Calculated properties

Task: estimate the r2SCAN meta-GGA result for In3AlP4 (space group Pmm2).
Answer: softest optical mode frequency at q = 0 (negative if unstable) 66.18 cm^-1, κl,avg (300 K) 29.96 W/(m K) and mean phonon thermal conductivity κph at room temperature, excluding phonon-isotope scattering 30.07 W/(m K)

Task: estimate the DFT (PBEsol) result for trigonal CsK2I3 (space group P-3m1, #164).
Answer: softest optical mode frequency at q = 0 (negative if unstable) 37.63 cm^-1, ⟨ε∞⟩ 2.946, orientationally averaged refractive index in the long-wavelength limit 1.716 and Δn (ne − no) 0.009

Task: estimate the HSE06 hybrid DFT result for orthorhombic Li2MgBr4 (space group Cmmm, #65) (+1.5% shear strain between [100] and [001]).
Answer: softest optical mode frequency at q = 0 (negative if unstable) 60.34 cm^-1

Task: estimate the HSE06 hybrid DFT result for trigonal Al3BP3Sb (space group P3m1, #156) (at 4 GPa).
Answer: softest optical mode frequency at q = 0 (negative if unstable) 41.44 cm^-1

Task: estimate the DFT (PBEsol) result for Ba2Au2CoO2Se2 (space group I4/mmm) (on the lattice of Ba2Ag2CoO2Se2).
Answer: softest optical mode frequency at q = 0 (negative if unstable) -52.69 cm^-1

Task: estimate the DFT (PBEsol) result for rhombohedral ordered BaSe0.5Te0.5 (space group R-3m, #166).
Answer: softest optical mode frequency at q = 0 (negative if unstable) 72.01 cm^-1, ⟨ε∞⟩ 5.944, κl,avg (300 K) 4.771 W/(m K), lattice thermal conductivity perpendicular to the c axis at room temperature 4.534 W/(m K), lattice contribution to the c-axis thermal conductivity at room temperature 5.245 W/(m K) and mean phonon thermal conductivity κph at room temperature, excluding phonon-isotope scattering 4.861 W/(m K)

Q: What does DFT (PBEsol) give for tetragonal Ga3BN2P2 (space group P-4m2, #115) (on the lattice of Al3BN2P2)?
A: The softest optical mode frequency at q = 0 (negative if unstable) is 111.1 cm^-1.

Q: What does MEAM (force field) give for tetragonal NiCu2 (space group I4/mmm, #139) (-2.4% uniaxial strain along [110], other dimensions held)?
A: The softest optical mode frequency at q = 0 (negative if unstable) is 139.2 cm^-1.

Q: What does r2SCAN meta-GGA give for monoclinic Fr2Ga2P2O (space group C2/m, #12)?
A: The softest optical mode frequency at q = 0 (negative if unstable) is 38.51 cm^-1.

Q: What does DFT (PBEsol) give for BaSnF6 (space group R-3m) (+1% uniaxial strain along [11-20])?
A: The softest optical mode frequency at q = 0 (negative if unstable) is -38.87 cm^-1, the ⟨ε∞⟩ is 2.428 and the orientationally averaged refractive index in the long-wavelength limit is 1.558.

Q: What does HSE06 hybrid DFT give for tetragonal NbPd4 (space group I4/m, #87) (-1.5% biaxial strain in the (001) plane, other dimensions held)?
A: The softest optical mode frequency at q = 0 (negative if unstable) is 140.3 cm^-1.

Q: What does GFN1-xTB (tight binding) give for trigonal TlGa3Al2As6 (space group P3m1, #156)?
A: The softest optical mode frequency at q = 0 (negative if unstable) is 16.51 cm^-1.